Q: What does PET-MAD-S 1.6 (machine-learned potential) give for Pb2SnS2Te in P3m1?
A: The softest optical mode frequency at q = 0 (negative if unstable) is 29.27 cm⁻¹.